{"compound": "Ir(111), with a quarter layer of O in fcc hollows (2×2)", "system": "surface Ir atom (bonded to 9 Ir, and to O of the adsorbate; 1.2 Å below the adsorbate-free surface's top heavy atom) beside intact adsorbed OH, coverage 0.98 per nm²", "method": "RPBE ΔSCF on r2SCAN+rVV10 geometries", "core-level Ir 4f7/2 binding energy (from the Fermi level, calibrated to one measured line) [eV]": 60.79, "core-level Ir 4f7/2 binding-energy shift (relative to the substrate's own line) [eV]": -0.01}